Simulation summary

TaNi2AlGe2 (space group I4mm) by GGA-PBEsol (remark: doubtful: the cell and its end members may not have kept one structure) => ΔE_mix vs. P4/mmm TaNi2Al3 and P4/mmm TaNi2Ge3 -18.36 meV per atom
TaNi2Al2Ge (space group I4/mmm) by BEEF-vdW (remark: doubtful: the cell and its end members may not have kept one structure) => ΔE_mix vs. P4/mmm TaNi2Al3 and P4/mmm TaNi2Ge3 -29.52 meV per atom